Calculated properties

When thermal AB-cycle ALD of CoSi$_2$ (A = Co(CH$_2$CHCH$_2$)(CO)$_3$, B = SiH$_3$N(CH$_3$)$_2$) on Si-terminated CoSi$_2$(111) (doses: 10 Pa for 2 s then 100 Pa for 10 s, with 5 s purges) is calculated with a mean-field microkinetic model on optB88-vdW//rev-vdW-DF2 (worse than guessing on published processes) (remark: this model missed its lab check; growth from the precursor alone may be false; the model has no sink for the precursor's carbon, so any that stays limits growth; no growth of CoSi2, with solid C favoured; that may be false, as this functional puts deposition too far uphill; not yet steady), the net Co growth per cycle (100 °C) is 0.085 atoms/nm² and the net Si growth per cycle (100 °C) is 0.17 atoms/nm².

When thermal ALD of CoSi on Co/Si-terminated CoSi(100) from Co(acac)2, then Si3H8 (doses: 10 Pa for 2 s then 100 Pa for 10 s, with 5 s purges, acac: acetylacetonate) is calculated with a mean-field microkinetic model on rev-vdW-DF2 (worse than guessing on published processes) (remark: this model missed its lab check; growth from the precursor alone may be false; the model has no sink for the precursor's carbon, so any that stays limits growth; no growth of CoSi, with solid SiO2 favoured; that may be false, as this functional puts deposition too far uphill), the net Co growth per cycle (200 °C) is 0.00 atoms/nm² and the net Si growth per cycle (200 °C) is 0.00 atoms/nm².